First-principles data

formula & space group & system & functional & remark & result \\
\hline
orthorhombic Bi4O4Cl3Br & No. 38 & neutral Bi-site vacancy (site 2 of 3), 24-atom supercell, elemental reference states & PBE & doubtful & formation energy 6.80 eV \\
tetragonal Sr4As2O & No. 139 & (100) slab, 9.6 Å slab & PBEsol & - & mean distance to the nearest neighbour 2.716 Å; distance between the film's outermost nuclei 7.741 Å; shortest distance between two atoms 2.409 Å \\
rhombohedral PbSnSe2 & No. 166 & (11-20) slab, 17.3 Å slab & r2SCAN+rVV10+SOC & doubtful: it includes the strain energy of another functional's geometry & surface energy 0.41 J/m2 \\
diamond-cubic Ge & No. 227 & - & LDA & - & calculated smallest direct gap 0.300 eV \\
monoclinic W2Mo2GeSi7 & No. 6 & neutral Si-site vacancy (site 7 of 7), 24-atom supercell, elemental reference states & PET-OMAD-S (machine-learned potential) & - & formation energy 2.43 eV \\
monoclinic Cs4ZnHgCl8 & No. 6 & - & r2SCAN & doubtful & hole mass (harmonic mean over directions) 1.294 m_e \\
monoclinic ordered Ga0.75Al0.25N & No. 12 & - & PBE & - & density 6.451 g/cm³; mean distance to the nearest neighbour 2.089 Å; lattice constant a 9.899 Å; lattice constant b 2.984 Å; lattice constant c 5.172 Å; β of the conventional cell 99.99 ° \\
TlSe-type TlInS2 & - & (100) slab, 7.7 Å slab & PBEsol & - & ionization potential 5.98 eV \\